With PBEsol, we obtain for fergusonite NbCeO₄ a density of states within about 0.4 eV of the Fermi energy of 1.348 states/eV per atom, a spin polarisation near the Fermi level of 71.13 % and a largest single-site spin moment (m_max) of 0.736 Bohr magnetons.

Calculations on hexagonal Al₃Ni₂Ce in P6/mmm, hexagonal with r2SCAN yield a density of states within about 0.4 eV of the Fermi energy of 1.235 states/eV per atom.

With AM05, we obtain for tetragonal Ni₃RuTi₄ in P4/mmm, tetragonal a density of states within about 0.4 eV of the Fermi energy of 1.218 states/eV per atom.

Calculations on Ti substituting for Rh in B2 RhAl in Pm-3m (1 in 16) with PBEsol yield a density of states within about 0.4 eV of the Fermi energy of 0.372 states/eV per atom, a spin polarisation near the Fermi level of 18.36 %, a cell spin magnetic moment of 2.304 Bohr magnetons and a largest single-site spin moment (m_max) of 1.144 Bohr magnetons.

With HISS, we obtain for a Pt_Cu center in rhombohedral ZnCu₂AgSc₄ in R3̄m, rhombohedral (1 out of 8) a density of states within about 0.4 eV of the Fermi energy of 0.523 states/eV per atom.

Calculations on monoclinic Al₃Zn in C2/m, monoclinic with r2SCAN+D3(BJ) yield a density of states within about 0.4 eV of the Fermi energy of 0.345 states/eV per atom.

Calculations on monoclinic Al₃Cu₂Ti in Pm, monoclinic with rVV10 yield a density of states within about 0.4 eV of the Fermi energy of 0.425 states/eV per atom.

With HSE06, we obtain for monoclinic GaZnMg₆ in C2/m, monoclinic a density of states within about 0.4 eV of the Fermi energy of 0.339 states/eV per atom.

With HISS+SOC, we obtain for Co2HfSiGe in Cmcm a density of states within about 0.4 eV of the Fermi energy of 0.280 states/eV per atom.

Calculations on trigonal In₃B₃P₅As in P3m1, trigonal with r2SCAN+SOC yield a density of states within about 0.4 eV of the Fermi energy of 0.089 states/eV per atom.

Calculations on YMo3WCu3O12 in R-3 with PBEsol yield a density of states within about 0.4 eV of the Fermi energy of 0.510 states/eV per atom and a mixing energy relative to YW₄Cu₃O₁₂ and YMo₄Cu₃O₁₂ in the Im3̄ structure of -7.575 meV per atom.

Calculations on an Al_Sn center (site 1 of 4) in rhombohedral ordered Sn₀.₅Ge₀.₁₂₅Si₀.₃₇₅ in R3m, rhombohedral (1 out of 16) with HSE06 yield a density of states within about 0.4 eV of the Fermi energy of 0.107 states/eV per atom.

Calculations on a Pt_Ru center (site 4 of 4) in tetragonal ordered Ta₀.₇₅Nb₀.₂₅Ru in P4/mmm, tetragonal (Pt doping level: 12.5%) with r2SCAN+SOC yield a density of states within about 0.4 eV of the Fermi energy of 0.783 states/eV per atom.

Calculations on a Ca_Ta center in tetragonal Ta₄N₅ in I4/m, tetragonal (Ca doping level: 6.25%) with mBEEF yield a density of states within about 0.4 eV of the Fermi energy of 0.194 states/eV per atom.

With PBEsol, we obtain for an In_Pd center in tetragonal PdTi in P4/mmm, tetragonal (1 out of 16) a density of states within about 0.4 eV of the Fermi energy of 1.123 states/eV per atom.

With HSE06, we obtain for Mg substituting for Ta in CuAl2-type Ta2Ni in I4/mcm (1 in 16) a density of states within about 0.4 eV of the Fermi energy of 0.666 states/eV per atom.